First-principles data

We ran DFT-r2SCAN on the (213) surface of Na3Sn in I4/mmm and found that its surface formation energy is 0.35 J/m2. We ran DFT-r2SCAN on the (201) face of Gd2(CN2)NI in Cmmm and found that its surface formation energy is 0.55 J/m2. When the (210) face of Ag2CdGeTe2Se2 in C2 is calculated with DFT-r2SCAN, the surface formation energy is 0.31 J/m2. When the (101) surface of MgSb2 in Immm is calculated with r2SCAN+rVV10, the surface formation energy is 0.41 J/m2.